## SnSiGe2 in I212121
PBE+D3 results
remark: doubtful: it includes the strain energy of another functional's geometry
energy of mixing from SiGe3 and Sn3Si in the P-4m2 structure: 27.68 meV/atom

## ordered Sn0.625Si0.25Ge0.125 in I-42m
PBE+D3 results
remark: doubtful: it includes the strain energy of another functional's geometry
energy of mixing from SiGe3 and Sn3Si in the P-4m2 structure: 16.24 meV/atom